Simulation summary

Task: estimate the r²SCAN result for K2PdSe2 [No. 36].
Answer: theoretical energy band gap 1.18 eV

Q: What does revTPSS give for cadmium carbodiimide [No. 166]?
A: The theoretical energy band gap is 2.42 eV.

Task: estimate the HSE06+D3 result for AlGa3S4Br4 [No. 8].
Answer: theoretical energy band gap 3.54 eV

Task: estimate the sX-LDA result for BaSrHgGe [F-43m].
Answer: theoretical energy band gap 0.00 eV

Task: estimate the HSE06 result for HfMnAu6 [No. 12] (under uniaxial strain of +3.6% in the [010] direction).
Answer: theoretical energy band gap 0.00 eV

Q: What does r2SCAN50 give for Ba2SiO4 [P21/m] (-1.2% biaxial strain in the (100) plane)?
A: The theoretical energy band gap is 9.23 eV.

Task: estimate the HSE06+D3 result for IBr3 [No. 2].
Answer: theoretical energy band gap 2.27 eV

Task: estimate the HSE06 result for chalcopyrite AgAlS2 [I-42d] (+4.5% shear strain between [110] and [001]).
Answer: theoretical energy band gap 3.15 eV
In the lab, unstrained AgAlS2 (chalcopyrite, I-42d) shows a band gap of 3.13 eV.